[B3LYP] Ag₃CeSb₂ in P3̄m1, trigonal: magnetic moment = 0.17 Bohr magnetons per atom
[HSE06 hybrid DFT] CdInLiSe₃ in Cm, monoclinic: m_e* = 0.18 m_0